Simulation summary

antifluorite dipotassium oxide, gap: G0W0, wavelength: 589, thickness: 500 by r2SCAN with independent particles and G0W0's gap -> difference in optical absorption threshold between polarizations 0.00 eV, linear absorption coefficient at a wavelength of 589 nm 0.00 per μm, ion-clamped dielectric constant within the independent-particle approximation (IPA) 2.77, Abbe no. 21.3
PCl9Se [P4/nmm, #129] by r2SCAN+D4 with independent particles and HSE06's gap -> difference in optical absorption threshold between polarizations 0.04 eV
Ti3Al2S6Cl6 [P-31m, #162] by r2SCAN+D4 with independent particles and HSE06's gap -> difference in optical absorption threshold between polarizations 0.87 eV
AlSbI [P-3m1, #164] by r2SCAN with independent particles and HSE06's gap -> difference in optical absorption threshold between polarizations 0.57 eV
CaTeF6 [P1], gap: HSE06, wavelength: 589, thickness: 500 by r2SCAN+rVV10 with independent particles and HSE06's gap -> difference in optical absorption threshold between polarizations 0.12 eV, linear absorption coefficient at a wavelength of 589 nm 0.00 per μm, theoretical maximum solar cell efficiency for a film 500 nm thick 0.0 %, ion-clamped dielectric constant within the independent-particle approximation (IPA) 2.54, Abbe no. 48.8
BeCs2GeSe4 [Fddd, #70], gap: HSE06, wavelength: 345, thickness: 500 by r2SCAN+rVV10 with independent particles and HSE06's gap -> difference in optical absorption threshold between polarizations 0.08 eV, linear absorption coefficient at a wavelength of 345 nm 8.23 per μm, theoretical maximum solar cell efficiency for a film 500 nm thick 2.6 %, ion-clamped dielectric constant within the independent-particle approximation (IPA) 4.39, Abbe no. 16.2
tungsten(VI) oxytetrachloride [I4, #79] by r2SCAN+D4 with independent particles and HSE06's gap -> difference in optical absorption threshold between polarizations 0.11 eV
Cs7S4I8 [C222, #21], gap: own, wavelength: 589, thickness: 500 by r2SCAN+rVV10 with independent particles and r2SCAN+rVV10's gap -> difference in optical absorption threshold between polarizations 0.32 eV, linear absorption coefficient at a wavelength of 589 nm 0.01 per μm, theoretical maximum solar cell efficiency for a film 500 nm thick 8.7 %, ion-clamped dielectric constant within the independent-particle approximation (IPA) 3.91
Sr2SnTe3 [Imm2], gap: HSE06, wavelength: 589, thickness: 500 by r2SCAN with independent particles and HSE06's gap -> difference in optical absorption threshold between polarizations 0.96 eV, linear absorption coefficient at a wavelength of 589 nm 22.85 per μm, theoretical maximum solar cell efficiency for a film 500 nm thick 32.7 %, ion-clamped dielectric constant within the independent-particle approximation (IPA) 9.40
Be(OH)F [Pna21], gap: G0W0, wavelength: 157, thickness: 500 by r2SCAN+rVV10 with independent particles and G0W0's gap -> difference in optical absorption threshold between polarizations 0.13 eV, linear absorption coefficient at a wavelength of 157 nm 0.00 per μm, ion-clamped dielectric constant within the independent-particle approximation (IPA) 2.00, Abbe no. 158.6
Ti2K12SiS12 [P-42_1c, #114], gap: HSE06, wavelength: 589, thickness: 500 by r2SCAN with independent particles and HSE06's gap -> difference in optical absorption threshold between polarizations 0.09 eV, linear absorption coefficient at a wavelength of 589 nm 0.00 per μm, ion-clamped dielectric constant within the independent-particle approximation (IPA) 3.70, Abbe no. 16.7
GaHgBSe4 [Pc, #7], gap: G0W0, wavelength: 589, thickness: 500 by r2SCAN+rVV10 with independent particles and G0W0's gap -> difference in optical absorption threshold between polarizations 0.14 eV, linear absorption coefficient at a wavelength of 589 nm 0.00 per μm, theoretical maximum solar cell efficiency for a film 500 nm thick 13.2 %, ion-clamped dielectric constant within the independent-particle approximation (IPA) 7.71
Ge2TeSe [R-3m], gap: G0W0, wavelength: 1064, thickness: 500 by r2SCAN with independent particles and G0W0's gap -> difference in optical absorption threshold between polarizations 0.00 eV, theoretical maximum solar cell efficiency for a film 500 nm thick 10.4 %, ion-clamped dielectric constant within the independent-particle approximation (IPA) 19.45
ZrCs4Te3Se [Pnma, #62], gap: HSE06, wavelength: 589, thickness: 500 by r2SCAN+rVV10 with independent particles and HSE06's gap -> difference in optical absorption threshold between polarizations 0.11 eV, linear absorption coefficient at a wavelength of 589 nm 0.00 per μm, theoretical maximum solar cell efficiency for a film 500 nm thick 3.4 %, ion-clamped dielectric constant within the independent-particle approximation (IPA) 4.38, Abbe no. 7.5
LaRbO2 [R-3m, #166] by an independent-particle absorption spectrum (r2SCAN, shifted to G0W0's gap) -> difference in optical absorption threshold between polarizations 0.19 eV, computed blueshift of the optical absorption onset from the electronic band gap 0.05 eV
ilmenite NaSbO3 [R-3], gap: HSE06, wavelength: 589, thickness: 500 by r2SCAN with independent particles and HSE06's gap -> difference in optical absorption threshold between polarizations 0.05 eV, linear absorption coefficient at a wavelength of 589 nm 0.00 per μm, ion-clamped dielectric constant within the independent-particle approximation (IPA) 3.08, Abbe no. 42.2
WB2O6 [Cm, #8], gap: HSE06, wavelength: 589, thickness: 500 by r2SCAN with independent particles and HSE06's gap -> difference in optical absorption threshold between polarizations 0.31 eV, linear absorption coefficient at a wavelength of 589 nm 0.00 per μm, ion-clamped dielectric constant within the independent-particle approximation (IPA) 3.09, Abbe no. 25.1
Be(BF4)F [Cc], gap: HSE06, wavelength: 150, thickness: 500 by r2SCAN+rVV10 with independent particles and HSE06's gap -> difference in optical absorption threshold between polarizations 0.12 eV, linear absorption coefficient at a wavelength of 150 nm 0.00 per μm, ion-clamped dielectric constant within the independent-particle approximation (IPA) 1.76, Abbe no. 162.1
AlAuLi2As2 [Ibam, #72], gap: HSE06, wavelength: 589, thickness: 500 by r2SCAN+rVV10 with independent particles and HSE06's gap -> difference in optical absorption threshold between polarizations 0.92 eV, linear absorption coefficient at a wavelength of 589 nm 15.56 per μm, theoretical maximum solar cell efficiency for a film 500 nm thick 25.1 %, ion-clamped dielectric constant within the independent-particle approximation (IPA) 12.86
lithium zinc arsenide [P6_3mc, #186], gap: HSE06, wavelength: 1550, thickness: 500 by r2SCAN with independent particles and HSE06's gap -> difference in optical absorption threshold between polarizations 0.29 eV, linear absorption coefficient at a wavelength of 1550 nm 0.00 per μm, theoretical maximum solar cell efficiency for a film 500 nm thick 29.9 %, ion-clamped dielectric constant within the independent-particle approximation (IPA) 10.95
InScCs2Br6 [Fm-3m, #225], gap: G0W0, wavelength: 589, thickness: 500 by r2SCAN+rVV10 with independent particles and G0W0's gap -> difference in optical absorption threshold between polarizations 0.00 eV, linear absorption coefficient at a wavelength of 589 nm 0.00 per μm, ion-clamped dielectric constant within the independent-particle approximation (IPA) 3.38, Abbe no. 23.1
AlMg4NaP4 [C2/m, #12], gap: HSE06, wavelength: 589, thickness: 500 by r2SCAN with independent particles and HSE06's gap -> difference in optical absorption threshold between polarizations 0.22 eV, linear absorption coefficient at a wavelength of 589 nm 0.02 per μm, theoretical maximum solar cell efficiency for a film 500 nm thick 5.5 %, ion-clamped dielectric constant within the independent-particle approximation (IPA) 7.30
Li11Si6As5Te22 [P1], gap: HSE06, wavelength: 589, thickness: 30 by r2SCAN+rVV10 with independent particles and HSE06's gap -> difference in optical absorption threshold between polarizations 0.07 eV, linear absorption coefficient at a wavelength of 589 nm 19.33 per μm, theoretical maximum solar cell efficiency for a film 30 nm thick 18.5 %, ion-clamped dielectric constant within the independent-particle approximation (IPA) 12.16
NbSe2Cl2 [C2/m, #12], gap: HSE06, wavelength: 589, thickness: 500 by r2SCAN with independent particles and HSE06's gap -> difference in optical absorption threshold between polarizations 0.79 eV, linear absorption coefficient at a wavelength of 589 nm 1.18 per μm, theoretical maximum solar cell efficiency for a film 500 nm thick 18.7 %, ion-clamped dielectric constant within the independent-particle approximation (IPA) 6.21
Zr2N2S [P-3m1, #164], gap: own, wavelength: 589, thickness: 500 by r2SCAN with independent particles and r2SCAN's gap -> difference in optical absorption threshold between polarizations 0.53 eV, linear absorption coefficient at a wavelength of 589 nm 0.06 per μm, theoretical maximum solar cell efficiency for a film 500 nm thick 4.8 %, ion-clamped dielectric constant within the independent-particle approximation (IPA) 8.72
potassium aluminate [P4_12_12, #92], gap: HSE06, wavelength: 589, thickness: 500 by r2SCAN+rVV10 with independent particles and HSE06's gap -> difference in optical absorption threshold between polarizations 0.12 eV, linear absorption coefficient at a wavelength of 589 nm 0.00 per μm, ion-clamped dielectric constant within the independent-particle approximation (IPA) 2.51, Abbe no. 62.3
ilmenite-type VCuO3 [R-3, #148], gap: HSE06, wavelength: 589, thickness: 500 by r2SCAN with independent particles and HSE06's gap -> difference in optical absorption threshold between polarizations 0.06 eV, linear absorption coefficient at a wavelength of 589 nm 72.29 per μm, theoretical maximum solar cell efficiency for a film 500 nm thick 31.1 %, ion-clamped dielectric constant within the independent-particle approximation (IPA) 14.00
TlPdCsAs2 [Cmcm, #63], gap: HSE06, wavelength: 589, thickness: 500 by r2SCAN+rVV10 with independent particles and HSE06's gap -> difference in optical absorption threshold between polarizations 0.00 eV, ion-clamped dielectric constant within the independent-particle approximation (IPA) 15.72
CuRbO [Cmcm, #63] by r2SCAN with independent particles and HSE06's gap -> difference in optical absorption threshold between polarizations 1.84 eV
Na6Te5 [R-3m], gap: HSE06, wavelength: 589, thickness: 500 by r2SCAN with independent particles and HSE06's gap -> difference in optical absorption threshold between polarizations 0.80 eV, theoretical maximum solar cell efficiency for a film 500 nm thick 12.7 %, ion-clamped dielectric constant within the independent-particle approximation (IPA) 8.82
LaOS [C2/m] by an independent-particle absorption spectrum (r2SCAN, shifted to G0W0's gap) -> difference in optical absorption threshold between polarizations 0.18 eV, computed blueshift of the optical absorption onset from the electronic band gap 0.35 eV
metaboric acid [P2_1, #4], gap: G0W0, wavelength: 157, thickness: 500 by r2SCAN+rVV10 with independent particles and G0W0's gap -> difference in optical absorption threshold between polarizations 0.79 eV, linear absorption coefficient at a wavelength of 157 nm 0.00 per μm, ion-clamped dielectric constant within the independent-particle approximation (IPA) 2.51, Abbe no. 140.2